Within r2SCAN with a full core hole, an O atom (neighbours Ga at 1.84 Å (which has 5 O), Zn at 2.05 Å (6 O), In at 2.09 Å (5 O)) in amorphous InGaZnO₄ (a-InGaZnO₄) (quenched structure 2, no defects, broadening of 1 eV, energy axis shifted so the ZnO peak matches experiment) (remark: not checked against measurements; a learned potential made the glass) is found to have a peak cross-section of the O K-edge absorption (1st of 3 peaks) of 1.09 Mb, a peak cross-section of the O K-edge absorption (2nd of 3 peaks) of 0.60 Mb and a peak cross-section of the O K-edge absorption (3rd of 3 peaks) of 0.48 Mb.